Simulation summary

Within transition-state theory on optB88-vdW//r²SCAN+rVV10, HfCl4 adsorbed on a full inhibitor layer of trimethoxy(propyl)silane (bound by Si(nPr)(OMe)3 → SiC6H15O3* + ½ H2; 1.8 per nm²), less one molecule per cell, on clean platinum (111) surface (1.67 nm² supercell, gas pressure 10 Pa) (remark: not checked against measurements; with estimated vibrations) is found to have a base-10 logarithm of the equilibrium fractional coverage of the intact adsorbate at 250 °C, without reactions of 0.0.

Trimethylgallium adsorbed on bare TiN(100) surface (1.16 nm² supercell, gas pressure 10 Pa) was studied in transition-state theory on rev-vdW-DF2//r²SCAN+rVV10 (remark: not checked against measurements), where its base-10 logarithm of the equilibrium fractional coverage of the intact adsorbate at 250 °C, without reactions equals -3.8.

Within transition-state theory on r²SCAN+rVV10, tricarbonyl(trimethylenemethane)ruthenium adsorbed on a full inhibitor layer of 3-hexyne (bound by hexyne + H* → C6H11*; 2.7 per nm²) on amorphous MoO₃ with an OH density of 4.1 nm⁻², as a model of native Mo oxide (1.46 nm² supercell, gas pressure 10 Pa) (remark: not checked against measurements; one patch of a glass that a learned potential made; with estimated vibrations) is found to have a base-10 logarithm of the equilibrium fractional coverage of the intact adsorbate at 250 °C, without reactions of -9.3.

Within transition-state theory on rev-vdW-DF2//r²SCAN+rVV10, MoCl5 adsorbed on a full inhibitor layer of aniline (bound by aniline → C6H6N* + ½ H2; 2.0 per nm²) on clean cobalt (0001) surface (1.47 nm² supercell, gas pressure 10 Pa) (remark: not checked against measurements; the inhibitors move aside, over an unknown barrier; with estimated vibrations) is found to have a base-10 logarithm of the equilibrium fractional coverage of the intact adsorbate at 400 °C, without reactions of 0.0.

H2 adsorbed on a full inhibitor layer of aniline (bound by aniline + OH* → C6H6N* + H2O; 3.6 per nm²) on w-CoO(0001) with a bridging OH density of 5.7 × 10¹⁴ cm⁻² (Co native oxide model) (1.40 nm² supercell, gas pressure 10 Pa) was studied in transition-state theory on r²SCAN+rVV10 (remark: this method missed its lab check on layers' densities and losses; includes a rearrangement of the surface; the reference surface relaxed to a lower form), where its base-10 logarithm of the equilibrium fractional coverage of the intact adsorbate at 250 °C, without reactions equals -8.4.

Within transition-state theory on optB88-vdW//r²SCAN+rVV10, MoCl5 adsorbed on bare Ta(110) (1.23 nm² cell, gas at 10 Pa) (remark: not checked against measurements; a lower, reacted state exists) is found to have a base-10 logarithm of the equilibrium fractional coverage of the intact adsorbate at 250 °C, without reactions of 0.0.

Within transition-state theory on r²SCAN+rVV10, RuO4 adsorbed on a full inhibitor layer of acetylacetone (enol) (bound by Hacac → C5H7O2* + ½ H2; 2.5 per nm²), less one molecule per cell, on clean ruthenium (0001) surface (1.57 nm² supercell, gas pressure 10 Pa) (remark: not checked against measurements; with estimated vibrations) is found to have a base-10 logarithm of the equilibrium fractional coverage of the intact adsorbate at 250 °C, without reactions of 0.0.

Diethyl disulfide adsorbed on SiOCH, modeled as methylated amorphous SiO₂ with 2.8 Si-CH₃ and 1.4 OH per nm² (1.45 nm² supercell, gas pressure 10 Pa) was studied in transition-state theory on r²SCAN+rVV10 (remark: not checked against measurements; one patch of a glass that a learned potential made; the slab may have a lower form), where its base-10 logarithm of the equilibrium fractional coverage of the intact adsorbate at 250 °C, without reactions equals -6.7.

Bis(ethylcyclopentadienyl)ruthenium adsorbed on a full inhibitor layer of aniline (bound by aniline + OH* → C6H6N* + H2O; 3.9 per nm²), less one molecule per cell, on a-Ta₂O₅ with a surface OH coverage of 4.7 per nm² (1.27 nm² supercell, gas pressure 10 Pa) was studied in transition-state theory on r²SCAN+rVV10 (remark: not checked against measurements; crowded by its periodic images; one patch of a glass that a learned potential made; the slab has a lower form; with estimated vibrations), where its base-10 logarithm of the equilibrium fractional coverage of the intact adsorbate at 250 °C, without reactions equals -8.0.

Butyl(dimethylamino)dimethylsilane adsorbed on clean tungsten (110) surface (1.13 nm² supercell, gas pressure 10 Pa) was studied in transition-state theory on rev-vdW-DF2//r²SCAN+rVV10 (remark: this method missed its lab check on desorption; crowded by its periodic images), where its base-10 logarithm of the equilibrium fractional coverage of the intact adsorbate at 250 °C, without reactions equals -2.7.

Within transition-state theory on rev-vdW-DF2//r²SCAN+rVV10, HfCl4 adsorbed on amorphous Al₂O₃ bearing 7.2 fluorine atoms per square nanometer (1.11 nm² supercell, gas pressure 10 Pa) (remark: not checked against measurements; includes a rearrangement of the surface; one patch of a glass that a learned potential made; the slab has a lower form) is found to have a base-10 logarithm of the equilibrium fractional coverage of the intact adsorbate at 250 °C, without reactions of -3.9.

Within transition-state theory on rev-vdW-DF2//r²SCAN+rVV10, HfCl4 adsorbed on a full inhibitor layer of (dimethylamino)trimethylsilane (bound by SiMe3(NMe2) + H* → SiC3H9* + C2H7N; 2.5 per nm²) on amorphous Si2N2O with 1.7 NH2, 3.4 OH and 3.4 NH per nm² (1.18 nm² cell, gas at 10 Pa) (remark: not checked against measurements; one patch of a glass that a learned potential made; the slab has a lower form; with estimated vibrations) is found to have a base-10 logarithm of the equilibrium fractional coverage of the intact adsorbate at 250 °C, without reactions of -12.2.

(cyclopentadienyl)tris(dimethylamido)hafnium adsorbed on a full inhibitor layer of aniline (bound by aniline → C6H6N* + ½ H2; 5.4 per nm²) on bare Cu(111) (1.48 nm² cell, gas at 10 Pa) was studied in transition-state theory on r²SCAN+rVV10 (remark: not checked against measurements; with estimated vibrations), where its base-10 logarithm of the equilibrium fractional coverage of the intact adsorbate at 250 °C, without reactions equals -10.0.

HfCl4 adsorbed on a full inhibitor layer of acetylacetone (enol) (bound by Hacac → C5H7O2* + ½ H2; 3.3 per nm²), less one molecule per cell, on clean molybdenum (110) surface (1.54 nm² supercell, gas pressure 10 Pa) was studied in transition-state theory on rev-vdW-DF2//r²SCAN+rVV10 (remark: not checked against measurements; with estimated vibrations), where its base-10 logarithm of the equilibrium fractional coverage of the intact adsorbate at 250 °C, without reactions equals -2.0.

Within transition-state theory on rev-vdW-DF2//r²SCAN+rVV10, tetrakis(ethylmethylamido)hafnium adsorbed on a full inhibitor layer of (dimethylamino)trimethylsilane (bound by SiMe3(NMe2) + H* → SiC3H9* + C2H7N; 2.5 per nm²), less one molecule per cell, on amorphous HfO2 with 6.7 OH per nm² (1.19 nm² cell, gas at 10 Pa) (remark: not checked against measurements; crowded by its periodic images; one patch of a glass that a learned potential made; with estimated vibrations) is found to have a base-10 logarithm of the equilibrium fractional coverage of the intact adsorbate at 250 °C, without reactions of -7.6.

Mo(CO)6 adsorbed on bare NiAl(110) (0.92 nm² cell, gas at 10 Pa) was studied in transition-state theory on r²SCAN+rVV10 (remark: not checked against measurements), where its base-10 logarithm of the equilibrium fractional coverage of the intact adsorbate at 250 °C, without reactions equals -6.7.

RuO4 adsorbed on a full inhibitor layer of butyltrihydroxysilane (bound by Si(nBu)(OH)3 + NH2* → SiC4H11O3* + NH3; 3.4 per nm²), less one molecule per cell, on NH₂/NH-terminated amorphous Si₃N₄ (4.3 NH₂/nm², 4.3 NH/nm²) (1.16 nm² supercell, gas pressure 10 Pa) was studied in transition-state theory on HSE06-D3(BJ)//r²SCAN+rVV10 (remark: not checked against measurements; one patch of a glass that a learned potential made; the reference layer relaxed to a lower form; the slab has a lower form; with estimated vibrations), where its base-10 logarithm of the equilibrium fractional coverage of the intact adsorbate at 250 °C, without reactions equals -4.4.

Within transition-state theory on optB88-vdW//r²SCAN+rVV10, acetic acid adsorbed on amorphous WO3 with 4.1 OH per nm² (a model of tungsten's native oxide) (1.46 nm² cell, gas at 10 Pa) (remark: not checked against measurements; one patch of a glass that a learned potential made) is found to have a base-10 logarithm of the equilibrium fractional coverage of the intact adsorbate at 250 °C, without reactions of -2.6.

MoCl5 adsorbed on hydroxylated monoclinic ZrO2(-111), with 4.5 bridging OH per nm² (1.33 nm² cell, gas at 10 Pa) was studied in transition-state theory on optB88-vdW//r²SCAN+rVV10 (remark: not checked against measurements; includes a rearrangement of the surface), where its base-10 logarithm of the equilibrium fractional coverage of the intact adsorbate at 250 °C, without reactions equals 0.0.

Within transition-state theory on rev-vdW-DF2//r²SCAN+rVV10, PCl3 adsorbed on Si(100)-(2×1), with one Cl on each dimer atom (1.18 nm² cell, gas at 10 Pa) (remark: not checked against measurements) is found to have a base-10 logarithm of the equilibrium fractional coverage of the intact adsorbate at 250 °C, without reactions of -10.0.